First-principles data

Formula, Space group, System, Theory, Density of states within about 0.4 eV of the Fermi level [states/eV per atom], Spin polarisation near the Fermi level [%], Net spin moment of the cell [μB], Largest spin moment on one atom [μB]
orthorhombic PdSn₃Sr₂, Fmmm, "Eu-on-Sr substitution (next to 2 Pd and 10 Sn), 25% Eu", AM05+U, 0.453, 0.04, 7.1, 6.766